Simulation summary

compound; system; functional; remark; 298 K enthalpy referenced to the isolated reactants [kJ/mol]
the product complex of the gas-phase ligand exchange Hf(CH3O)4 + Si2H6 → HfH(CH3O)3 + CH3OSiH2SiH3; singlet; PW6B95-D3(BJ)//ωB97X-D3(BJ); not checked against measurements; 20.4
an intermediate of the gas-phase ligand exchange Hf(N(CH3)2)4 + AlH3 → HfH(N(CH3)2)3 + AlH2(N(CH3)2); singlet, with both the old and the new bonds; ωB97M-V//ωB97X-D3(BJ); not checked against measurements; -164.2
an intermediate of the gas-phase ligand exchange InCl3 + AlH3 → InHCl2 + AlH2Cl; singlet, with both the old and the new bonds; r²SCAN-D4//ωB97X-D3(BJ); not checked against measurements; -144.4
ligand-exchange intermediate for IrF6(g) + SiCl4(g) → IrClF5(g) + SiCl3F(g); quartet, whose only reacting bonds are the old Ir-F and the new Si-F; ωB97M-V//ωB97X-D3(BJ); "not checked against measurements; strong spin-orbit coupling is left out"; 27.1
ligand-exchange intermediate for ScCl3(g) + SiH2Cl2(g) → ScHCl2(g) + SiHCl3(g); singlet, with both the reactant and the product bonds; PW6B95-D3(BJ)//ωB97X-D3(BJ); not checked against measurements; 37.7
the reactant complex of the gas-phase reaction Al(CH3CH(CH3)O)(CH3)2 + Si(O)(OSiH3)3 → Al(CH3CH(CH3)O)(CH2)(CH3) + Si(OH)(OSiH3)3; "doublet; second reactant: a molecular model of a non-bridging oxygen, which is an Si-O radical; surface modeled: silica"; PBE0-D3(BJ)//ωB97X-D3(BJ); not checked against measurements; -275.8
ligand-exchange intermediate for Zn(C2H5)2(g) + Al(CH3)3(g) → Zn(C2H5)(CH3)(g) + Al(C2H5)(CH3)2(g); off-path singlet with both the original and the newly formed bonds; PW6B95-D3(BJ)//ωB97X-D3(BJ); not checked against measurements; -51.0
precursor complex for the gas-phase reaction between MoOF4 and SiH(OSiH3)3 giving Mo(Si(OSiH3)3)(OH)F4; "singlet; second reactant: a molecular model of a hydride; surface modeled: silica"; r²SCAN-D4//ωB97X-D3(BJ); not checked against measurements; -54.4